Simulation summary

| Compound | Space group | Case | experimental value | Method | Remark | Result |
|---|---|---|---|---|---|---|
| monoclinic MgSnO2 (010) surface | P2_1/m, No. 11 | 3.5 Å thick layer | - | AM05 | - | electron affinity χ 2.71 eV |
| monoclinic Zr3Ge3N8 | C2, No. 5 | Al substitutional on Ge (site 2 of 2), sublattice concentration 1/6 | - | DFT-r2SCAN | - | ΔE_sub -1.41 eV |
| orthorhombic InGa2P3 (010) surface | Imm2, No. 44 | 5.9 Å thick layer | - | DFT-PBE | - | electron affinity χ 5.12 eV |
| monoclinic ordered AlP0.5Sb0.5 | C2, No. 5 | - | - | DFT-PBE | - | K0 63 GPa |
| RuO2 | Pa-3 | (110) surface, 5.1 Å film | RuO2 (P42/mnm): work function 4.95 eV (uniformly oxidised above 600 C) | DFT-r2SCAN | - | vacuum work function 4.89 eV |
| tetragonal Si2GeC | P-4m2, No. 115 | - | - | revPBE | - | volume per atom 15.8 Å^3/atom |
| zinc-blende CdSe | - | Te substitutional on Se, sublattice concentration 1/16 | undoped CdSe (sphalerite, F-43m): band gap 1.7 eV (300 K, direct) | LAK | - | calculated widest gap in the density of states around EF 1.541 eV; calculated E_LUMO − E_HOMO 1.541 eV |
| Hf3AsPS3 | P-6 | - | - | optB88-vdW | doubtful: the cell and its end members may not have kept one structure | enthalpy of mixing ΔH_mix from the P-62m end members Hf3As2S3 and Hf3P2S3 -0.884 meV/atom |